Q: What does r2SCAN+rVV10 give for copper(I) telluride (Cu2Te) in Fm-3m, no. 225?
A: The formation energy per atom is 0.11 eV/atom.
As measured, Cu2Te (phase not stated) has a formation enthalpy of -10 kcal/mol (298 K).